Relaxed structures from a DFT study of Si on Ga's site at the Sb core of the 90° Shockley partial in GaSb (F-43m)

They can include metastable forms and reference structures, such as a clean host or a free molecule. Learned potentials proposed many of the starting structures, and made any amorphous part.

The defect in the dipole's cell (Ga287Sb288Si, charge +1), relaxed in r2SCAN:
576
Lattice="21.2393 -21.3152 0.0118 23.7565 21.3152 -0.032 0 0 17.3492" pbc="T T T"
Sb 22.125 -18.204 0.014
Ga 24.602 -17.307 0.011
Sb 24.492 -14.652 0.008
Sb 16.973 -14.643 0.012
Ga 19.486 -13.752 0.014
Ga 26.959 -13.72 0.001
Sb 11.883 -11.098 0.022
Sb 19.446 -11.09 0.01
Sb 26.922 -11.078 -0.001
Ga 21.956 -10.207 0.006
Sb 29.425 -7.567 -0.007
Sb 21.986 -7.547 0.006
Ga 24.493 -6.656 0.001
Ga 31.916 -6.71 0.01
Ga 9.305 -6.621 0.018
Ga 16.986 -6.648 0
Sb 31.965 -4.059 0.018
Sb 39.19 -4.097 0.002
Sb 9.213 -3.957 0.019
Sb 24.612 -3.994 0.001
Ga 4.15 -3.1 0.017
Ga 19.657 -3.109 -0.001
Ga 27.121 -3.095 -0.009
Sb 20.01 -0.462 0
Ga 1.236 0.454 0.035
Sb 38.347 3.044 0.022
Sb 22.85 3.105 -0.005
Sb 15.516 3.229 -0.003
Ga 17.994 4.049 -0.001
Ga 25.372 4.013 -0.005
Ga 40.847 4.011 -0.006
Sb 33.095 6.607 0.025
Sb 18.065 6.683 0.002
Sb 25.495 6.67 -0.003
Ga 35.627 7.522 -0.004
Ga 20.547 7.561 -0.006
Ga 28.017 7.551 0.002
Sb 20.574 10.209 -0.002
Sb 28.061 10.214 -0.002
Ga 15.607 11.022 0.02
Ga 23.06 11.105 -0.009
Ga 30.579 11.099 0.013
Sb 23.026 13.762 -0.013
Sb 30.555 13.768 -0.004
Ga 18.042 14.55 0.005
Ga 25.518 14.658 -0.012
Sb 25.409 17.315 -0.02
Ga 20.409 18.2 0.007
Sb 3.775 -0.445 0.099
Ga 8.601 0.427 0.078
Ga 33.063 3.915 0.07
Sb 15.578 13.662 0.052
Ga 34.465 -3.265 0.163
Ga 14.949 0.67 0.34
Sb 34.968 -0.697 0.69
Ga 12.66 0.657 1.338
Sb 37.611 -0.678 1.938
Sb 13.229 -3.862 2.003
Sb 11.878 3.149 2.021
Sb 30.633 -11.094 2.142
Ga 13.176 -6.55 2.095
Ga 15.859 -3.048 2.141
Sb 31.101 -0.493 2.117
Sb 23.727 -0.443 2.149
Ga 26.275 0.464 2.092
Ga 42.529 0.487 2.142
Ga 7.036 4.056 2.12
Ga 14.287 4.141 2.132
Ga 9.423 7.591 2.094
Ga 24.133 18.2 2.149
Sb 18.397 -18.185 2.182
Ga 20.89 -17.288 2.184
Sb 20.757 -14.638 2.178
Sb 28.195 -14.62 2.152
Ga 15.66 -13.797 2.182
Ga 23.252 -13.754 2.173
Sb 15.653 -11.108 2.172
Sb 23.205 -11.099 2.17
Ga 33.135 -10.284 2.157
Ga 10.623 -10.163 2.194
Ga 18.178 -10.209 2.181
Ga 25.694 -10.203 2.17
Sb 33.121 -7.65 2.161
Sb 25.717 -7.551 2.168
Sb 10.636 -7.466 2.181
Sb 18.214 -7.536 2.187
Ga 20.742 -6.659 2.177
Ga 28.21 -6.673 2.159
Sb 5.455 -3.967 2.196
Sb 20.867 -3.996 2.183
Sb 28.304 -4.016 2.16
Si 37.98 -3.264 2.156
Ga 23.393 -3.093 2.166
Ga 30.795 -3.149 2.183
Ga 7.965 -3.022 2.231
Sb 16.413 -0.433 2.243
Ga 18.904 0.444 2.201
Sb 4.6 3.103 2.17
Sb 19.146 3.099 2.171
Sb 26.631 3.109 2.151
Ga 36.926 3.859 2.172
Ga 21.64 4.001 2.168
Ga 29.199 3.972 2.16
Sb 29.291 6.646 2.162
Sb 36.885 6.568 2.159
Sb 21.76 6.657 2.165
Sb 14.35 6.751 2.167
Ga 16.845 7.549 2.172
Ga 31.836 7.508 2.207
Ga 24.257 7.562 2.166
Sb 16.854 10.183 2.186
Sb 24.303 10.221 2.165
Sb 31.867 10.202 2.179
Ga 19.33 11.069 2.169
Ga 26.808 11.117 2.165
Sb 19.302 13.719 2.168
Sb 26.788 13.78 2.161
Ga 21.775 14.628 2.16
Ga 29.297 14.684 2.168
Sb 21.665 17.281 2.15
Sb 23.783 20.857 2.161
Ga 35.612 -6.845 2.269
Ga 5.088 0.46 2.251
Sb 34.28 3.013 2.292
Sb 35.576 -4.187 2.369
Sb 7.676 -0.359 2.415
Ga 33.543 0.451 2.614
Sb 12.67 -0.383 3.87
Ga 12.081 -2.977 4.226
Ga 38.694 0.442 4.244
Ga 29.869 0.453 4.24
Ga 10.674 4.102 4.22
Sb 10.656 6.731 4.248
Sb 16.972 -14.653 4.345
Sb 24.487 -14.654 4.343
Ga 19.486 -13.762 4.345
Ga 26.965 -13.766 4.335
Sb 19.45 -11.102 4.342
Sb 26.911 -11.12 4.333
Ga 29.393 -10.253 4.317
Ga 14.396 -10.159 4.33
Ga 21.959 -10.216 4.339
Sb 21.991 -7.557 4.338
Sb 29.385 -7.619 4.326
Sb 14.412 -7.466 4.303
Ga 31.885 -6.849 4.332
Ga 24.493 -6.657 4.334
Sb 31.903 -4.231 4.311
Sb 39.193 -4.059 4.329
Sb 24.611 -4 4.33
Ga 19.622 -3.086 4.347
Ga 27.114 -3.105 4.326
Sb 27.382 -0.451 4.301
Sb 41.253 -0.456 4.251
Ga 1.256 0.465 4.331
Sb 15.435 3.095 4.275
Sb 22.865 3.106 4.332
Sb 38.32 3.084 4.316
Sb 8.207 3.225 4.323
Ga 17.921 3.978 4.333
Ga 25.389 4.009 4.323
Ga 40.846 4.003 4.31
Sb 18.034 6.633 4.34
Sb 25.511 6.673 4.327
Ga 20.521 7.528 4.334
Ga 35.628 7.508 4.338
Ga 13.127 7.592 4.333
Ga 28.034 7.565 4.327
Sb 13.116 10.216 4.339
Sb 20.56 10.181 4.334
Sb 28.086 10.238 4.328
Ga 23.045 11.089 4.334
Ga 30.61 11.146 4.338
Sb 23.014 13.746 4.332
Sb 30.62 13.834 4.329
Ga 18.04 14.577 4.323
Ga 25.504 14.643 4.326
Sb 25.386 17.298 4.32
Ga 20.413 18.213 4.291
Sb 22.135 -18.199 4.352
Ga 24.612 -17.302 4.352
Sb 11.883 -11.107 4.356
Ga 16.96 -6.609 4.353
Ga 9.389 -6.499 4.359
Sb 17.048 -3.937 4.362
Sb 9.413 -3.79 4.36
Ga 4.117 -3.114 4.353
Sb 3.761 -0.456 4.353
Sb 19.99 -0.44 4.421
Ga 15.154 0.424 4.391
Ga 22.538 0.455 4.358
Sb 30.428 3.068 4.357
Sb 33.089 6.596 4.407
Ga 15.617 11.011 4.364
Sb 15.597 13.642 4.414
Ga 33.048 3.901 4.469
Ga 34.305 -3.262 4.561
Ga 8.791 0.658 4.689
Sb 33.803 -0.675 5.072
Ga 11.073 0.646 5.693
Sb 31.15 -0.667 6.26
Ga 42.506 0.466 6.437
Sb 11.819 3.136 6.369
Ga 9.43 7.569 6.438
Sb 18.365 -18.199 6.517
Ga 20.866 -17.304 6.519
Sb 20.745 -14.649 6.518
Sb 28.19 -14.615 6.52
Ga 23.242 -13.767 6.514
Ga 15.708 -13.741 6.513
Sb 15.677 -11.072 6.495
Sb 23.194 -11.111 6.511
Sb 30.63 -11.108 6.484
Ga 33.116 -10.259 6.52
Ga 10.624 -10.168 6.524
Ga 18.2 -10.197 6.508
Ga 25.684 -10.22 6.5
Sb 25.7 -7.57 6.503
Sb 33.105 -7.632 6.53
Sb 10.635 -7.473 6.524
Sb 18.233 -7.535 6.503
Ga 20.757 -6.658 6.505
Ga 28.193 -6.711 6.497
Ga 13.171 -6.555 6.494
Sb 28.265 -4.067 6.495
Sb 5.428 -4.003 6.511
Sb 20.882 -4 6.5
Sb 13.218 -3.864 6.483
Ga 30.757 -3.271 6.467
Ga 7.924 -3.05 6.508
Ga 23.407 -3.098 6.501
Ga 37.938 -3.148 6.513
Sb 23.752 -0.45 6.514
Sb 37.659 -0.491 6.455
Ga 26.258 0.482 6.492
Sb 4.599 3.114 6.511
Sb 19.123 3.089 6.506
Sb 26.612 3.124 6.503
Ga 14.304 3.998 6.46
Ga 21.632 3.987 6.498
Ga 29.161 4.01 6.497
Ga 37.042 3.986 6.53
Ga 7.046 4.066 6.52
Sb 14.329 6.649 6.481
Sb 21.754 6.649 6.502
Sb 29.276 6.673 6.506
Sb 36.955 6.655 6.502
Ga 16.814 7.516 6.508
Ga 24.256 7.547 6.497
Ga 31.813 7.548 6.543
Sb 16.841 10.16 6.532
Sb 24.298 10.207 6.5
Sb 31.859 10.228 6.516
Ga 19.317 11.065 6.494
Ga 26.804 11.098 6.497
Sb 19.292 13.721 6.492
Sb 26.774 13.76 6.494
Ga 21.762 14.643 6.493
Ga 29.281 14.654 6.492
Sb 21.635 17.301 6.48
Ga 24.115 18.209 6.479
Sb 23.807 20.872 6.466
Ga 35.589 -6.813 6.585
Ga 15.812 -3.008 6.555
Sb 7.337 -0.435 6.613
Ga 18.675 0.448 6.581
Ga 4.859 0.453 6.559
Sb 34.516 3.074 6.641
Sb 35.562 -4.181 6.657
Sb 16.073 -0.349 6.738
Ga 35.23 0.508 6.958
Sb 11.071 -0.415 8.202
Ga 30.132 0.455 8.544
Sb 14.447 -7.517 8.64
Sb 39.209 -4.099 8.644
Ga 11.712 -3.007 8.553
Sb 27.55 -0.455 8.593
Sb 41.388 -0.463 8.633
Ga 38.909 0.445 8.572
Sb 30.468 3.096 8.636
Ga 10.687 4.082 8.557
Sb 10.647 6.709 8.605
Ga 13.131 7.548 8.646
Sb 22.123 -18.205 8.689
Ga 24.6 -17.308 8.687
Sb 24.491 -14.652 8.683
Sb 16.978 -14.634 8.687
Ga 19.49 -13.747 8.689
Ga 26.958 -13.72 8.676
Sb 11.883 -11.097 8.696
Sb 19.448 -11.086 8.684
Sb 26.921 -11.079 8.673
Ga 14.408 -10.194 8.669
Ga 21.959 -10.205 8.68
Ga 29.412 -10.213 8.652
Sb 29.426 -7.567 8.667
Sb 21.988 -7.545 8.68
Ga 24.495 -6.655 8.675
Ga 31.914 -6.705 8.69
Ga 9.304 -6.622 8.693
Ga 16.986 -6.647 8.675
Sb 31.963 -4.053 8.687
Sb 9.211 -3.958 8.695
Sb 17.108 -3.986 8.669
Sb 24.616 -3.994 8.672
Ga 4.141 -3.102 8.69
Ga 19.658 -3.109 8.674
Ga 27.128 -3.097 8.661
Sb 20.011 -0.461 8.675
Ga 1.234 0.453 8.714
Ga 22.522 0.459 8.658
Sb 8.27 3.105 8.658
Sb 22.85 3.107 8.672
Sb 38.353 3.069 8.686
Sb 15.516 3.23 8.672
Ga 33.065 3.919 8.749
Ga 25.373 4.014 8.671
Ga 40.851 4.024 8.669
Ga 17.994 4.051 8.674
Sb 33.095 6.61 8.7
Sb 18.064 6.684 8.678
Sb 25.495 6.67 8.673
Ga 35.629 7.523 8.67
Ga 20.544 7.57 8.668
Ga 28.017 7.551 8.678
Sb 13.123 10.176 8.655
Sb 20.567 10.221 8.67
Sb 28.06 10.215 8.674
Ga 15.605 11.038 8.698
Ga 23.056 11.111 8.665
Ga 30.578 11.099 8.688
Sb 15.581 13.676 8.742
Sb 23.018 13.767 8.664
Sb 30.554 13.768 8.672
Ga 18.047 14.575 8.659
Ga 25.511 14.66 8.662
Sb 25.397 17.316 8.651
Ga 20.402 18.19 8.66
Sb 3.773 -0.446 8.774
Ga 8.601 0.427 8.753
Ga 34.458 -3.256 8.868
Ga 14.949 0.671 9.014
Sb 34.982 -0.679 9.374
Ga 12.66 0.658 10.013
Sb 37.619 -0.651 10.601
Sb 13.229 -3.862 10.677
Sb 11.878 3.149 10.696
Sb 28.19 -14.625 10.827
Ga 23.25 -13.755 10.848
Sb 15.654 -11.105 10.847
Sb 23.204 -11.1 10.845
Sb 30.625 -11.104 10.817
Ga 33.123 -10.295 10.831
Ga 25.693 -10.204 10.845
Sb 33.11 -7.668 10.836
Sb 25.716 -7.552 10.842
Ga 28.208 -6.674 10.834
Ga 13.176 -6.551 10.77
Sb 28.301 -4.018 10.835
Ga 37.998 -3.265 10.841
Ga 23.398 -3.093 10.839
Ga 15.86 -3.048 10.816
Sb 31.099 -0.496 10.795
Sb 23.728 -0.443 10.823
Ga 26.277 0.462 10.766
Ga 42.519 0.479 10.819
Sb 4.597 3.1 10.845
Sb 19.146 3.1 10.845
Sb 26.632 3.109 10.826
Ga 36.933 3.865 10.847
Ga 21.639 4.006 10.842
Ga 29.2 3.972 10.835
Ga 7.033 4.052 10.795
Ga 14.287 4.142 10.806
Sb 29.292 6.646 10.837
Sb 36.886 6.572 10.833
Sb 21.756 6.664 10.839
Sb 14.351 6.752 10.841
Ga 9.417 7.584 10.769
Ga 16.844 7.554 10.847
Ga 24.255 7.566 10.84
Sb 24.298 10.226 10.839
Ga 19.325 11.089 10.843
Ga 26.804 11.12 10.839
Sb 19.287 13.737 10.842
Sb 26.782 13.782 10.835
Ga 21.761 14.638 10.835
Ga 29.292 14.684 10.842
Sb 21.649 17.289 10.825
Ga 24.118 18.197 10.823
Sb 23.776 20.855 10.836
Sb 18.392 -18.188 10.857
Ga 20.884 -17.29 10.859
Sb 20.757 -14.639 10.853
Ga 15.66 -13.793 10.856
Ga 10.624 -10.164 10.87
Ga 18.18 -10.207 10.856
Sb 10.636 -7.467 10.856
Sb 18.215 -7.535 10.861
Ga 35.581 -6.821 10.947
Ga 20.744 -6.658 10.851
Sb 5.446 -3.967 10.87
Sb 20.87 -3.995 10.857
Ga 30.792 -3.153 10.858
Ga 7.959 -3.023 10.906
Sb 16.413 -0.433 10.917
Ga 18.904 0.445 10.875
Ga 5.085 0.457 10.926
Ga 31.837 7.508 10.883
Sb 16.853 10.187 10.86
Sb 31.867 10.202 10.855
Sb 35.56 -4.19 11.047
Sb 34.285 3.015 10.969
Sb 7.674 -0.36 11.09
Ga 33.541 0.453 11.284
Sb 12.67 -0.383 12.544
Ga 12.08 -2.977 12.9
Sb 41.229 -0.461 12.921
Ga 29.867 0.451 12.916
Ga 38.66 0.459 12.874
Sb 15.435 3.096 12.95
Ga 10.674 4.101 12.894
Sb 10.655 6.73 12.922
Sb 22.131 -18.202 13.026
Ga 24.608 -17.304 13.026
Sb 24.484 -14.656 13.018
Sb 16.974 -14.649 13.019
Ga 19.487 -13.76 13.019
Ga 26.962 -13.769 13.01
Sb 11.884 -11.109 13.032
Sb 19.451 -11.1 13.017
Sb 26.907 -11.124 13.009
Ga 29.388 -10.257 12.992
Ga 14.396 -10.16 13.006
Ga 21.96 -10.216 13.014
Sb 21.992 -7.557 13.013
Sb 29.379 -7.624 13.001
Sb 14.413 -7.466 12.978
Ga 31.877 -6.854 13.002
Ga 24.493 -6.657 13.009
Ga 16.96 -6.609 13.027
Ga 9.389 -6.5 13.033
Sb 31.878 -4.236 12.999
Sb 39.217 -4.071 13.044
Sb 24.612 -4.001 13.005
Sb 17.049 -3.937 13.036
Sb 9.412 -3.79 13.033
Ga 4.107 -3.116 13.029
Ga 19.624 -3.086 13.021
Ga 27.115 -3.106 13.002
Sb 3.757 -0.457 13.028
Sb 27.381 -0.452 12.977
Ga 1.252 0.462 13.004
Ga 22.538 0.456 13.031
Sb 22.864 3.107 13.005
Sb 30.429 3.066 13.032
Sb 38.321 3.099 12.999
Sb 8.206 3.224 12.998
Ga 17.921 3.979 13.007
Ga 25.389 4.009 12.996
Ga 40.846 4.008 12.985
Sb 18.034 6.634 13.013
Sb 25.511 6.674 13
Ga 20.518 7.537 13.009
Ga 35.63 7.505 13.015
Ga 13.127 7.592 13.008
Ga 28.033 7.566 13
Sb 13.116 10.215 13.011
Sb 20.553 10.193 13.01
Sb 28.085 10.239 13.001
Ga 15.615 11.021 13.036
Ga 23.041 11.095 13.009
Ga 30.609 11.147 13.012
Sb 23.007 13.752 13.005
Sb 30.619 13.835 13.003
Ga 18.047 14.596 13.02
Ga 25.498 14.644 13.002
Sb 25.374 17.299 12.999
Ga 20.408 18.206 12.988
Sb 19.99 -0.44 13.096
Ga 15.154 0.424 13.065
Ga 33.049 3.9 13.143
Sb 33.09 6.595 13.084
Sb 15.602 13.649 13.074
Ga 34.283 -3.286 13.204
Ga 8.79 0.657 13.363
Sb 33.799 -0.695 13.737
Ga 11.073 0.646 14.367
Sb 31.151 -0.667 14.935
Sb 11.819 3.136 15.043
Ga 30.747 -3.268 15.149
Sb 37.662 -0.495 15.107
Ga 42.499 0.462 15.09
Ga 14.304 3.998 15.135
Ga 9.429 7.568 15.112
Sb 23.803 20.872 15.14
Sb 18.363 -18.202 15.191
Ga 20.864 -17.305 15.194
Sb 20.743 -14.651 15.193
Sb 28.189 -14.616 15.194
Ga 23.241 -13.768 15.19
Ga 15.706 -13.744 15.187
Sb 15.677 -11.074 15.17
Sb 23.193 -11.112 15.187
Sb 30.629 -11.11 15.158
Ga 33.115 -10.262 15.191
Ga 10.624 -10.169 15.199
Ga 18.199 -10.198 15.183
Ga 25.682 -10.221 15.176
Sb 25.699 -7.571 15.18
Sb 33.103 -7.635 15.199
Sb 10.635 -7.473 15.198
Sb 18.233 -7.536 15.178
Ga 35.588 -6.818 15.241
Ga 20.757 -6.658 15.18
Ga 28.191 -6.711 15.173
Ga 13.171 -6.555 15.168
Sb 28.258 -4.067 15.178
Sb 5.428 -4.003 15.184
Sb 20.881 -4.001 15.175
Sb 13.218 -3.864 15.156
Ga 37.935 -3.152 15.179
Ga 7.924 -3.05 15.181
Ga 23.406 -3.099 15.175
Ga 15.813 -3.008 15.229
Sb 23.751 -0.45 15.188
Ga 4.859 0.453 15.232
Ga 26.256 0.481 15.166
Sb 4.598 3.114 15.185
Sb 19.123 3.089 15.179
Sb 26.612 3.124 15.176
Ga 21.631 3.987 15.17
Ga 29.16 4.011 15.169
Ga 37.04 3.979 15.21
Ga 7.045 4.065 15.194
Sb 14.328 6.648 15.156
Sb 21.754 6.649 15.173
Sb 29.276 6.673 15.179
Sb 36.954 6.65 15.182
Ga 16.814 7.515 15.182
Ga 24.255 7.547 15.17
Ga 31.813 7.548 15.217
Sb 16.841 10.158 15.201
Sb 24.298 10.207 15.171
Sb 31.858 10.228 15.19
Ga 19.317 11.064 15.182
Ga 26.803 11.098 15.171
Sb 19.293 13.719 15.179
Sb 26.774 13.76 15.166
Ga 21.762 14.643 15.174
Ga 29.28 14.654 15.166
Sb 21.636 17.301 15.171
Ga 24.116 18.21 15.17
Sb 35.558 -4.187 15.307
Sb 7.337 -0.436 15.288
Ga 18.675 0.448 15.255
Sb 34.515 3.062 15.315
Sb 16.073 -0.349 15.412
Ga 35.233 0.492 15.615
Sb 11.072 -0.415 16.876
Ga 11.713 -3.007 17.227
Ga 38.915 0.416 17.226
Ga 30.13 0.456 17.215
Ga 10.688 4.082 17.231
Ga 14.407 -10.195 17.344
Ga 29.414 -10.213 17.326
Sb 14.447 -7.517 17.314
Sb 17.106 -3.987 17.343
Sb 27.548 -0.454 17.268
Sb 41.4 -0.458 17.307
Ga 22.521 0.458 17.332
Sb 8.27 3.105 17.333
Sb 30.465 3.097 17.31
Sb 10.647 6.709 17.28
Ga 13.131 7.546 17.321
Sb 13.121 10.175 17.328
